Simulation summary

DFT-r2SCAN run on Mg-Ag-Ga compound Mg₇Ag₁₂Ga in R3m, no. 160, (11-20) surface plane finished: work function = 4.2 eV
DFT-r2SCAN run on Rh-Hf-In compound Rh₂HfIn in I4/mmm, no. 139, (112) surface plane finished: work function = 4.4 eV
DFT-r2SCAN run on Ga₂TeS₂ in I4₁md, no. 109, (110) surface plane finished: surface energy = 0.5 J/m2
RPBE run on LaMo₂Si₂C in P4/mmm, no. 123, (001) surface plane, slab: large finished: adsorption energy of C by RPBE = 2.14 eV, adsorption energy of O by RPBE = -1.80 eV, adsorption energy of C less that of O by RPBE = 3.94 eV
DFT-r2SCAN run on titanium vanadium boride (TiVB₄) in P6/mmm, no. 191, (10-12) surface plane finished: work function = 4.5 eV
HSEsol run on hafnium tin oxide (Hf₃SnO₈) in P-1, no. 2 finished: net magnetic moment = 0.0 μB/atom
DFT-PBEsol run on β-Nb₂N finished: density = 8.38 g/cm³, energy above competing phases = -151 meV/atom, states at Fermi level = 0.38 per eV per atom; vs measured: Nb2N (phase not stated): density = 8.31 g/cm³ (X-ray)
DFT-r2SCAN run on uranium nickel antimonide (U₃Ni₃Sb₄) in I-43d, no. 220 finished: density = 10.89 g/cm³, energy above competing phases = -99 meV/atom, cohesive energy = 4.70 eV/atom
r2SCAN+rVV10 run on Ti-Cu compound Ti₃Cu₂ in I4/mmm, no. 139 finished: volume = 15 Å³/atom
DFT-r2SCAN run on calcium zirconium manganese silicide (CaZrMn₄Si₄) in P4/mmm, no. 123 finished: net magnetic moment = 0.0 μB/atom
HSEsol run on lanthanum scandium indium selenide (LaSc₇In₈Se₁₆) in C2/m, no. 12 finished: density = 5.39 g/cm³, energy above competing phases = 69 meV/atom
DFT-r2SCAN run on CaNiAl4 in Pmma finished: formation energy = -0.4 eV/atom
r2SCAN+rVV10 run on zinc beryllium sulfide (ZnBe₂S₃) in Cc, no. 9 finished: density = 3.13 g/cm³, energy above competing phases = 15 meV/atom, cohesive energy = 4.25 eV/atom
DFT-r2SCAN run on Zr₂TlC MAX phase finished: volume = 19 Å³/atom
r2SCAN+U run on Ca₃CoFe₁₂Ti₁₆O₄₈ in P1, no. 1 finished: volume = 10 Å³/atom
HSEsol run on ordered Ta₀.₅Nb₀.₅O₂ in C2/m, no. 12 finished: calculated band gap = 0.8 eV
DFT-r2SCAN run on titanium ruthenium sulfide (Ti₁₅RuS₃₂) in R-3m, no. 166 finished: bulk modulus = 51 GPa
DFT (LDA) run on Cu₂HgSnSe₂S₂ in C2, no. 5, compare: mixture finished: volume in LDA = 21.71 Å³ per atom, formation energy in LDA = -0.294 eV per atom
r2SCAN+rVV10 run on In4Sb3P in I-42m finished: net magnetic moment = 0.0 μB/atom
DFT-r2SCAN run on Zr-Cu compound Zr₂Cu in C2/m, no. 12, (11-2) surface plane finished: surface energy = 1.7 J/m2
DFT-r2SCAN run on Zr-Co-Ag compound Zr₄CoAg in P4/mmm, no. 123, (103) surface plane finished: work function = 3.8 eV
r2SCAN+U run on Sr7Cu8MgO16 in I-4m2 finished: shear modulus = 57 GPa, Young's modulus = 147 GPa
DFT-r2SCAN run on manganese zirconium oxide (MnZrO₃) in R-3, no. 148, (0001) surface plane finished: surface energy = 0.7 J/m2
DFT-r2SCAN run on Ruddlesden–Popper K₂SrTa₂O₇ finished: mean surface energy of the equilibrium shape = 0.499 J/m², share of the equilibrium shape on its main form of face = 66 %, flatness of the equilibrium shape = 3.66, elongation of the equilibrium shape = 1, sphericity of the equilibrium shape = 0.69, formation energy of a 5 nm particle = -2.929 eV per atom